amorphous InGaZnO4 generated with a cooling rate of 270 K/ps, O atom (bonded to 1 In and 2 Ga; to 2 In and 2 Ga without the defect; 2.71 Å from the defect) at an O vacancy holding one H (charge -1; as H on metal; the missing O was bonded to 2 In and 2 Ga; nearest metals Ga at 2.1 Å, In at 2.4 Å, Ga at 2.4 Å, In at 2.8 Å and In at 3.2 Å) by r2SCAN meta-GGA (remark: such values missed their lab check; a learned potential made the glass; it may ionize in a larger cell; metals trap two of the electrons, and in HSE06 such forms are almost never as stable as charge +1; includes a lasting rearrangement of the glass) -> ¹⁷O quadrupolar coupling constant C_Q 3.18 MHz, quadrupolar asymmetry 0.74